Computed values

Within PBEsol, S migration by the interstitial mechanism in BN in F-43m (path: the lowest for long-range travel, charge 0) (remark: not checked against measurements) is found to have a migration barrier of 4.34 eV, a migration volume (positive if pressure raises the barrier) of -0.6 Å³, a slope of the migration barrier with tensile biaxial strain in the (001) plane (minimum over orientations) of -108 meV/%, a slope of the migration barrier with tensile biaxial strain in the (001) plane (maximum over orientations) of 165 meV/%, a slope of the migration barrier with tensile strain under uniaxial stress along [110] (minimum over orientations) of -139 meV/% and a slope of the migration barrier with tensile strain under uniaxial stress along [110] (maximum over orientations) of 252 meV/%.
Within r2SCAN, vacancy-assisted diffusion of substitutional vanadium on Ag sites in Ag (path: the lowest for long-range travel) is found to have a migration barrier of 0.71 eV.
Ta diffusing by the vacancy mechanism in W in Pm-3n, #223 (on the W sublattice, in a pair with one W vacancy) was studied in optB86b-vdW on r2SCAN geometries (remark: not checked against measurements), where its migration barrier (along [100]) equals 2.99 eV, its upper bound on the migration barrier (in all three dimensions) equals 3.10 eV, its top of the highest hop in which the guest moves (above the lowest guest-vacancy pair) equals 1.05 eV and its solute-vacancy binding energy (positive if they attract) equals 0.10 eV.
Within r2SCAN, Y diffusing by the vacancy mechanism in IrSi in Pnma, #62 (at an Ir lattice site with a paired Ir vacancy, cell axes ordered b < a < c) (remark: not checked against measurements; the whole cell distorts, so it may depend on the cell's size; an upper bound; activation energies built on it missed their lab check) is found to have a migration barrier (along [010]) of 2.42 eV, a upper bound on the migration barrier (within the (001) plane) of 3.09 eV and a upper bound on the migration barrier (in all three dimensions) of 3.44 eV.
Bi diffusing by the vacancy mechanism in Al3Ni2 in P-3m1, #164 (on the Al sublattice, in a pair with one Al vacancy) was studied in RPBE on r2SCAN geometries (remark: not checked against measurements; an upper bound; activation energies built on it missed their lab check), where its migration barrier (within the (001) plane) equals 1.68 eV, its upper bound on the migration barrier (in all three dimensions) equals 2.23 eV and its top of the highest hop in which the guest moves (above the lowest guest-vacancy pair) equals 0.81 eV.
Cr migration by the interstitial mechanism in Ni2Si in Pnma (axes b < a < c) was studied in optB86b-vdW on r2SCAN geometries (remark: not checked against measurements), where its migration barrier (along [010]) equals 1.08 eV, its migration barrier (in all three dimensions) equals 1.22 eV and its solution energy at the highest saddle (against bulk Cr) equals 4.77 eV.
Os diffusing by the vacancy mechanism in Au in Fm-3m, #225 (on the Au sublattice, in a pair with one Au vacancy) was studied in RPBE on r2SCAN geometries (remark: not checked against measurements; a moment differs between the k-meshes), where its migration barrier (in all three dimensions) equals 1.44 eV and its solute-vacancy binding energy (positive if they attract) equals 0.04 eV.
Vacancy-assisted diffusion of substitutional Ni on Ta sites in rock-salt TaC (path: the lowest for long-range travel) was studied in r2SCAN (remark: not checked against measurements), where its migration barrier equals 3.69 eV.
diffusion of the F interstitial or interstitialcy along the (10-12) twin boundary in WC-type TaN was studied in r2SCAN (remark: not checked against measurements; may depend on the cell's width), where its migration barrier (along [10-1-1]) equals 4.02 eV, its migration barrier in the easiest direction minus the bulk's equals -2.05 eV and its migration barrier in the easiest direction minus the bulk's, plus the segregation energy equals -5.44 eV.
diffusion of the interstitial B along the (103)[010] symmetric tilt grain boundary in C11b MoSi2 was studied in r2SCAN (remark: not checked against measurements), where its migration barrier (along [010]) equals 2.77 eV, its migration barrier (along [-301]) equals 2.83 eV, its migration barrier in the easiest direction minus the bulk's equals 0.61 eV and its migration barrier in the easiest direction minus the bulk's, plus the segregation energy equals 0.10 eV.
Ga migration by the interstitial mechanism in TiB2 in P6/mmm was studied in PBEsol on r2SCAN geometries (remark: not checked against measurements), where its migration barrier (within the (001) plane) equals 2.89 eV, its migration barrier (in all three dimensions) equals 3.06 eV, its energy of the true interstitial above the lowest form, where it takes a host atom's site equals 2.55 eV and its migration barrier as a true interstitial, never resting on a host atom's site equals 0.34 eV.
diffusion of the N self-interstitial along the Σ5 (210)[001] symmetric tilt grain boundary in rock-salt TiN was studied in r2SCAN (remark: not checked against measurements), where its migration barrier (along [001]) equals 0.27 eV, its migration barrier (along [1-20]) equals 1.77 eV, its migration barrier in the easiest direction minus the bulk's equals -0.36 eV and its migration barrier in the easiest direction minus the bulk's, plus the segregation energy equals -4.49 eV.